Simulation summary

crystal, space group, functional, total magnetic moment per atom [μ_B/atom]
intermetallic CaTl₃, Pm3̄m, DFT (PBEsol), 0.00